Computed values

Ag3I2Br (P-3m1)
functional: HSE06
calculated Eg: 2.0 eV

SbTeI (P63mc)
functional: G0W0 with spin-orbit coupling
calculated Eg: 0.9 eV
measured: SbTeI (phase not stated): optical gap = 1.28 eV (in the basal plane, light polarised E perpendicular to c)

K2BaTa2O7 (I4/mmm)
functional: HSE06
calculated Eg: 3.6 eV

γ-CuBr
functional: r2SCANh
calculated Eg: 1.8 eV
measured: band gap = 3.07 eV (zinc blende, 0 K, direct)

Na2Te2O7 (Imma)
functional: G0W0 with spin-orbit coupling
calculated Eg: 3.5 eV

BOF (Pmn21)
functional: HSE06
calculated Eg: 11.2 eV

CsCl-type SmRh
functional: PBE
remark: 4f levels left out
calculated Eg: 0.0 eV

Na2LiBe3As3 (C2)
functional: HSE06
calculated Eg: 1.4 eV